crystal, symmetry, case, method, computed largest spacing between adjacent energy levels near the Fermi level [eV], computed occupied-unoccupied gap [eV]
Mo2SSe2Te, Pmn21, "neutral vacant Te site (VTe), 24-atom cell", rVV10, 0.273, 0.273